| crystal | space group | functional | result |
|---|---|---|---|
| Ca<sub>4</sub>Na<sub>6</sub>O<sub>26</sub>S<sub>6</sub> | P1 | DFT-r2SCAN | ρ 2.82 g/cm^3; E<sub>coh</sub> per atom 4.67 eV/atom |
| BeFe<sub>4</sub>SiTiW | I4<sub>1</sub>md | DFT-r2SCAN | ρ 9.13 g/cm^3; energy above the lowest-energy combination of other phases 157 meV atom⁻¹; E<sub>coh</sub> per atom 5.14 eV/atom |